Computed values

diamond cubic silicon [Fd-3m], complex formed by Au at a substitutional site and Al at a substitutional site, charge +1, spin 1/2, about Cs symmetry, nucleus: Au with 3 Si at 2.42 to 2.45 Å and 1 Al at 2.56 Å, part of the defect, 2.42 Å from the atom with the most spin | PBEsol on HSE06 geometries | atomic spin population (Voronoi partitioning): 0.113 electrons
4H-silicon carbide [P6_3mc], Ni dopant on a Si site, 4H polytype, charge -2, spin 1, on the hexagonal site of Si, about C3v symmetry, nucleus: Si with 4 C at 1.81 to 1.91 Å, 3.05 Å from the atom with the most spin, mean of 3 alike | DD-PBE0 on HSE06 geometries | atomic spin population (Voronoi partitioning): 0.008 electrons
α-quartz SiO2 [P3221], vacancy of Si next to interstitial H, charge +1, spin 1, about C1 symmetry, nucleus: Si with 4 O at 1.58 to 1.69 Å, 3.9 Å from the atom with the most spin | r2SCAN on HSE06 geometries | atomic spin population (Voronoi partitioning): 0.001 electrons
monoclinic hafnia [P2_1/c], P dopant on a Hf site, charge 0, spin 1/2, about C1 symmetry, nucleus: Hf with 7 O at 2.03 to 2.23 Å, 3.44 Å from the atom with the most spin | DD-PBE0 on HSE06 geometries (remark: this charge is never the stable one) | atomic spin population (Voronoi partitioning): 0.008 electrons